Computed values

La4RuAu3 (Pmm2)
functional: vdW-DF-cx
remark: doubtful: it includes the strain energy of another functional's geometry
formation energy per atom: -0.61 eV/atom

Pd2NiF8 (C2/m), (100) surface, 13.4 Å film
functional: SOGGA
remark: not the ground state; doubtful: the run may have ended in a false, metastable or unconverged electronic or spin state
density of states within about 0.2 eV of the Fermi energy: 0.457 states/eV per atom
spin polarization around the Fermi energy: -8.62 %
maximum local spin moment: 0.915 μ_B

scandium nickel silicide (ScNi$_2$Si) (P6$_3$/mmc)
functional: PBEsol
density of states within about 0.4 eV of the Fermi energy: 0.520 states/eV per atom

rubidium zinc phosphide (RbZnP) (P$\bar{6}$m2), Ge-on-P substitution, 1 in 12
functional: HSE06
remark: doubtful: it includes the strain energy of another functional's geometry
substitution energy: 2.19 eV

Ti$_4$GeC$_2$S (Amm2)
functional: PBEsol
atomic volume: 12.6 Å³/atom

Ba$_2$Si$_3$O$_8$ (P2$_1$/c), (100) facet, 12.4 Å film
functional: PBEsol+D3(BJ)
valence band maximum below the vacuum level: 5.41 eV

SrMg$_2$PtGa intermetallic (I4mm), (100) facet, 4.4 Å film
functional: r²SCAN+SOC
theoretical energy band gap: 0.00 eV

Y3Pd2Si3 (P21/m), Zr substituting for Y (15-fold site), 1 in 12
functional: PBEsol
density of states within about 0.4 eV of the Fermi energy: 0.532 states/eV per atom

Hf2AlN MAX phase (P63/mmc), (10-10) surface, 13.7 Å film
functional: HSE06
density of states within about 0.2 eV of the Fermi energy: 0.450 states/eV per atom

BaPbTiSnO$_6$ (Pmmm)
functional: GAM
remark: doubtful
hole eff. mass (directional harmonic avg.): 1.726 m₀

TlGeSbBr$_6$ (P312), neutral Li interstitial, 27-atom cell, from the pure elements
functional: PET-OMat-S (machine-learned potential)
formation energy: -1.34 eV

Rb2CdZnF6 (Fm-3m), In substituting for Cd, 1 in 4
functional: PBEsol
reflectance R at λ = 589 nm: 1.997 %
589 nm refractive index: 1.328
589 nm extinction coefficient: 0.029
193 nm refractive index: 1.534
193 nm extinction coefficient: 0.194

Cu$_3$In intermetallic (P6$_3$/mmc), (0001) facet, 8.6 Å film
functional: PBEsol
density of states within about 0.2 eV of the Fermi energy: 0.377 states/eV per atom

potassium sodium carbide (KNaC$_2$) (Pnma), Sr-on-K substitution, 1 in 8
functional: HSE06
remark: doubtful: it includes the strain energy of another functional's geometry
substitution energy: 0.80 eV

strontium calcium oxide (Sr$_5$CaO$_6$) (C2/m), (010) facet, 16.1 Å film
functional: r2SCAN
valence band maximum below the vacuum level: 3.14 eV

gold copper germanide (Au$_3$Cu$_2$Ge) (P4/mmm)
functional: r2SCAN
cell length a: 3.135 Å
length of lattice vector c: 9.598 Å
density ρ: 13.92 g cm⁻³
nearest-neighbor distance averaged over all atoms: 2.702 Å
smallest interatomic separation: 2.658 Å